DFT results

At the DFT-r2SCAN level, a Zn atom (bonded to 4 O; 2.45 Å from the defect) at interstitial H (charge +1; as a hydroxyl; nearest metals Ga at 2.4 Å, Zn at 2.5 Å, Ga at 2.9 Å, In at 3.0 Å and In at 3.0 Å) in a-InGaZnO (In:Ga:Zn = 1:3:2) (remark: not checked against measurements; a learned potential made the glass; without the cell's charged background, about 0.2 eV higher per unit of positive charge; with the core hole its sign may differ) shows an initial-state Zn 1s binding-energy shift (relative to its element's mean in the defect-free film) of 0.06 eV and an initial-state Zn 1s binding-energy shift (relative to the same atom without the defect) of 0.50 eV.
At the DFT-r2SCAN level, a Zn atom (bonded to 4 O; 1.80 Å from the defect) at an O vacancy (charge +2; the missing O was bonded to 1 In, 1 Ga and 2 Zn; nearest metals Zn at 1.8 Å, Zn at 1.8 Å, Ga at 2.7 Å, In at 3.0 Å and Zn at 3.0 Å) in amorphous InGaZnO4 (cooled at 3 K/ps) (remark: not checked against measurements; a learned potential made the glass; includes a lasting rearrangement of the glass; without the cell's charged background, about 0.2 eV higher per unit of positive charge; with the core hole its sign may differ) shows an initial-state Zn 1s binding-energy shift (relative to its element's mean in the defect-free film) of 0.47 eV and an initial-state Zn 1s binding-energy shift (relative to the same atom without the defect) of 0.50 eV.
According to DFT-r2SCAN, a Zn atom (bonded to 4 O; 3.45 Å from the defect) at an O vacancy holding one H (charge +1; as H on metal; the missing O was bonded to 2 In and 2 Zn; nearest metals In at 2.1 Å, Zn at 2.2 Å, In at 2.5 Å, Zn at 2.7 Å and Zn at 2.7 Å) in In-Zn-O in the amorphous phase (In:Zn at. ratio 1:3) (remark: not checked against measurements; a learned potential made the glass; without the cell's charged background, about 0.2 eV higher per unit of positive charge; with the core hole its sign may differ) has an initial-state Zn 1s binding-energy shift (relative to its element's mean in the defect-free film) of -0.14 eV and an initial-state Zn 1s binding-energy shift (relative to the same atom without the defect) of -0.10 eV.
At the DFT-r2SCAN level, a Zn atom (bonded to 4 O; 3.94 Å from the defect) at an O vacancy holding two H (charge 0; as two H on metals; the missing O was bonded to 1 Ga and 3 Zn; nearest metals Zn at 1.7 Å, Zn at 1.9 Å, Zn at 1.9 Å, Ga at 2.4 Å and In at 3.5 Å) in amorphous In-Ga-Zn oxide (In:Ga:Zn = 1:2:1) (remark: not checked against measurements; a learned potential made the glass; includes a lasting rearrangement of the glass; with the core hole its sign may differ) shows an initial-state Zn 1s binding-energy shift (relative to its element's mean in the defect-free film) of -0.34 eV and an initial-state Zn 1s binding-energy shift (relative to the same atom without the defect) of -0.05 eV.
According to DFT-r2SCAN, a Zn atom (bonded to 4 O; 2.42 Å from the defect) at an O vacancy holding one H (charge -1; as H on metal; the missing O was bonded to 1 Ga and 3 Zn; nearest metals Ga at 1.5 Å, Zn at 1.7 Å, Zn at 1.8 Å, Zn at 2.0 Å and Ga at 3.3 Å) in Ga-Zn-O in the amorphous phase (Ga:Zn at. ratio 1:1) (remark: not checked against measurements; a learned potential made the glass; metals trap two of the electrons, and in HSE06 such forms are almost never as stable as charge +1; without the cell's charged background, about 0.2 eV higher per unit of positive charge; with the core hole its sign may differ) has an initial-state Zn 1s binding-energy shift (relative to its element's mean in the defect-free film) of 0.23 eV and an initial-state Zn 1s binding-energy shift (relative to the same atom without the defect) of -0.08 eV.
At the DFT-r2SCAN level, a Zn atom (neighbours O at 1.93, 1.95 and 2.00 Å; H at 1.76 Å; nearest metal Zn at 3.08 Å; 1.76 Å from the defect) at an O vacancy holding one H (charge +1; as H on metal; the missing O was bonded to 1 In and 3 Zn; nearest metals Zn at 1.9 Å, Zn at 1.9 Å, Zn at 1.9 Å, In at 2.4 Å and Zn at 3.4 Å) in a-InGaZnO (In:Ga:Zn = 1:1:4) (remark: not checked against measurements; a learned potential made the glass; without the cell's charged background, about 0.2 eV higher per unit of positive charge; with the core hole its sign may differ) shows an initial-state Zn 1s binding-energy shift (relative to its element's mean in the defect-free film) of 0.58 eV and an initial-state Zn 1s binding-energy shift (relative to the same atom without the defect) of 0.84 eV.
At the DFT-r2SCAN level, a Zn atom (neighbours O at 2.03, 2.08, 2.18 and 2.20 Å; H at 1.68 Å; nearest metal Zn at 2.94 Å; 1.68 Å from the defect) at interstitial H (charge -1; as H on metal; nearest metals Zn at 1.7 Å, In at 2.1 Å, Zn at 2.3 Å, Ga at 2.6 Å and In at 3.2 Å) in a-InGaZnO (In:Ga:Zn = 1:1:2) (remark: not checked against measurements; a learned potential made the glass; usually not the lowest form at this charge; without the cell's charged background, about 0.2 eV higher per unit of positive charge; with the core hole its sign may differ) shows an initial-state Zn 1s binding-energy shift (relative to its element's mean in the defect-free film) of -0.04 eV and an initial-state Zn 1s binding-energy shift (relative to the same atom without the defect) of -0.02 eV.
According to DFT-r2SCAN, a Zn atom (bonded to 4 O; 3.37 Å from the defect) at interstitial H (charge +1; as a hydroxyl; nearest metals Zn at 2.5 Å, Zn at 2.5 Å, Zn at 2.5 Å, Zn at 2.9 Å and Ga at 2.9 Å) in Ga-Zn-O in the amorphous phase (Ga:Zn at. ratio 1:2) (remark: not checked against measurements; a learned potential made the glass; without the cell's charged background, about 0.2 eV higher per unit of positive charge; with the core hole its sign may differ) has an initial-state Zn 1s binding-energy shift (relative to its element's mean in the defect-free film) of 0.21 eV and an initial-state Zn 1s binding-energy shift (relative to the same atom without the defect) of 0.06 eV.